C₆H₂Cl₃OTl (C2/c) / r2SCAN+rVV10 shifted to the HSE06 gap / refractive index at long wavelengths 1.98 / electronic permittivity 3.91 / refractive index at 589 nm 2.06 / birefringence at long wavelengths 0.334 / birefringence at 589 nm 0.374 / Abbe number 16
CsSrCo2Br8 (P-1) / r2SCAN+U+rVV10 shifted to the HSE06 gap / refractive index at long wavelengths 2.03 / electronic permittivity 4.12 / refractive index at 589 nm 1.76 / birefringence at long wavelengths 0.339 / birefringence at 589 nm 0.447 / onset of direct absorption at 1 per μm 1.02 eV
Rb2PuAs2O6 (C2/m) / r2SCAN shifted to the HSE06 gap / refractive index at long wavelengths 1.80 / electronic permittivity 3.26 / refractive index at 589 nm 1.87 / birefringence at long wavelengths 0.165 / birefringence at 589 nm 0.208 / Abbe number 15
RbF₄ (P1) / r2SCAN shifted to the HSE06 gap / refractive index at long wavelengths 1.74 / electronic permittivity 3.02 / refractive index at 589 nm 1.85 / birefringence at long wavelengths 0.846 / birefringence at 589 nm 1.053 / onset of direct absorption at 1 per μm 3.83 eV